Simulation summary

* diamond cubic Si, Osᵢ, charge -1, spin 1/2, about D2d symmetry, nucleus: Si with 4 Si at 2.30 to 2.39 Å and 1 Os at 2.46 Å, 2.46 Å from the atom with the most spin, mean of 4 alike: DFT-HSE06 net spin within the atom's Voronoi cell 0.076 electrons, s-orbital spin population in the atom's PAW sphere 0.002 electrons, p-projected spin magnetization within the atom's PAW sphere 0.031 electrons, atomic d spin population ρd (PAW sphere) -0.001 electrons